Computed values

DFT-r2SCAN gives Cr impurity at the (11-24) symmetric tilt boundary with [1-100] tilt axis in hexagonal close-packed Ru (energetically preferred interstitial position, 0.65 nm² of boundary area per solute atom) (remark: this method missed its lab check) a solute segregation energy, referenced to a substitutional site in bulk Ru (negative values favour segregation) of 0.12 eV. DFT-PBEsol predicts that S at the coincidence interface of Ru(0001) with N-terminated TiN(111) (one solute atom per 1.01 nm², matched at 16:13 surface cells, rotated by 13.9°, TiN strained by 0.3% and 0.3%) (remark: not checked against measurements; an idealized interface, with no sites tried inside the TiN) has a segregation energy at the most stable site, relative to a substitutional site in bulk Ru (negative = favorable segregation) of -1.69 eV.